At the SOGGA level, a neutral Ti vacancy in Ti2CdC [P63/mmc] (32-atom cell) shows a density of states within about 0.4 eV of the Fermi level of 0.702 states/eV per atom.

According to GGA-PBEsol, a neutral Zr self-interstitial (Zrᵢ) in hexagonal Zr₃SnTe₈ [P6₃mc] (24-site supercell) has a density of states within about 0.4 eV of the Fermi level of 0.416 states/eV per atom.

At the r2SCAN+SOC level, Hf-site Ta (TaHf) (site 2 of 2) in rhombohedral Hf₃Ti₄C₇ [R-3m] (dopant: Ta, 16.7%) shows a density of states within about 0.4 eV of the Fermi level of 0.163 states/eV per atom.

According to DFT-LDA, Ti2Ir2SiGe [P-6m2] has a density of states within about 0.4 eV of the Fermi level of 0.645 states/eV per atom.

According to r2SCAN meta-GGA, neutral antisite Nb on the Hf sublattice (NbHf) (site 2 of 2) in rhombohedral Hf₅NbN₆ [R32] (48-site supercell) has a density of states within about 0.4 eV of the Fermi level of 0.287 states/eV per atom.

At the optB88-vdW level, Ag-site Zn (ZnAg) in tetragonal Hf₂AgCu [P4mm] (on 1 of 8 sublattice sites) shows a density of states within about 0.4 eV of the Fermi level of 0.512 states/eV per atom.

According to r2SCAN+rVV10, rhombohedral Pd₂Se₃ [R-3c] has a density of states within about 0.4 eV of the Fermi level of 0.493 states/eV per atom.

According to HSE06 hybrid DFT, gamma2-Mn5Al8 [R3m] has a density of states within about 0.4 eV of the Fermi level of 0.404 states/eV per atom, a spin polarisation near the Fermi level of -25.60 % and a largest spin moment on one atom of 3.975 μB.

According to HSE06 hybrid DFT, C substituting for O in LaSnO [P4/nmm] (1 in 8) has a density of states within about 0.4 eV of the Fermi level of 0.311 states/eV per atom.

According to N12, a neutral Pd vacancy in V2Pd [Fd-3m] (24-atom cell) has a density of states within about 0.4 eV of the Fermi level of 1.042 states/eV per atom.

According to rVV10, orthorhombic HfNiSb [Pmma] (remark: doubtful: the average over energy may be far from the value at the Fermi level itself, and can even change the other way) has a density of states within about 0.4 eV of the Fermi level of 0.636 states/eV per atom.

At the r2SCAN meta-GGA level, a neutral Sn self-interstitial (Snᵢ) in trigonal Sn₈Ge₇Si [P3m1] (48-site supercell) shows a density of states within about 0.4 eV of the Fermi level of 0.152 states/eV per atom.

According to GGA-PBEsol, a neutral interstitial N atom (Nᵢ) in hexagonal Ta₄Rh₃ [P6/mmm] (28-site supercell) (remark: doubtful: the average over energy may be far from the value at the Fermi level itself, and can even change the other way) has a density of states within about 0.4 eV of the Fermi level of 0.658 states/eV per atom.

According to GGA-PBEsol, La-site Y (YLa) (site 1 of 2) in orthorhombic Ca₃La₃Sn₄ [Amm2] (on 1 of 9 sublattice sites) has a density of states within about 0.4 eV of the Fermi level of 0.653 states/eV per atom.

According to GFN1-xTB (tight binding), Ti-site Ca (CaTi) in NiAs-type titanium monoselenide [P6₃/mmc] (on 1 of 18 sublattice sites) has a density of states within about 0.4 eV of the Fermi level of 3.676 states/eV per atom.

According to r2SCAN+D3(BJ), rhombohedral Zr₃TaS₈ [R-3m] has a density of states within about 0.4 eV of the Fermi level of 0.305 states/eV per atom.